{"formula": "Ba4K4As3P", "sg": "P-43m", "xc": "DFT-HSE06", "remark": "doubtful: it includes the strain energy of another functional's geometry", "energy of mixing from KBaP and KBaAs in the F-43m structure [meV/atom]": 0.603}
{"formula": "Ba2K2AsP", "sg": "P-4m2", "xc": "mBEEF", "energy of mixing from KBaP and KBaAs in the F-43m structure [meV/atom]": 1.607}